A top Zr atom (originally bonded to 6 F) carrying 4 I (the surface has 4 F fewer) on β-ZrF4(100) surface (1.54 nm² cell) was studied in r2SCAN+rVV10, where its Bader charge of the Zr atom equals 2.21 e, its total Bader charge of the ligands equals -1.87 e, its outward displacement of the Zr atom equals 1.90 Å, its length of the Zr atom's shortest bond to the surface equals 2.18 Å and its number of the Zr atom's remaining bonds to the surface equals 2.
Within r2SCAN+rVV10, a top Zr atom (originally bonded to already come out onto the surface, 6.4 Å from its site, and has 6 F) carrying 1 HCOO (the surface has 1 F fewer) on fluorinated monoclinic ZrO2(-111), with 18.0 F per nm² (in a rebuilt form of the surface, 1.33 nm² cell) (remark: includes a rearrangement of the surface; the surface has many rebuilt forms, and lower ones may exist; the surface is metastable, as it has a lower form) is found to have a Bader charge of the Zr atom of 2.82 e, a total Bader charge of the ligands of -0.65 e, an outward displacement of the Zr atom of -1.49 Å, a length of the Zr atom's shortest bond to the surface of 2.07 Å and a number of the Zr atom's remaining bonds to the surface of 4.